DFT results

When cubic Cs₂LiBiCl₆ [Fm3̄m] is calculated with DFT-HSE06, the theoretical energy band gap is 4.53 eV.

When tetragonal CoMnTe₂ [P4̄m2] is calculated with DFT-HSE06, the theoretical energy band gap is 0.26 eV.

When cubic LiTaCoGa [F4̄3m] is calculated with DFT-r2SCAN, the enthalpy of formation is -0.28 eV atom⁻¹.

When orthorhombic Pd₃In₂As [Cmcm] is calculated with DFT-r2SCAN, the resistivity–mean free path product along the worst axis is 16.2 ×10⁻¹⁶ Ω m².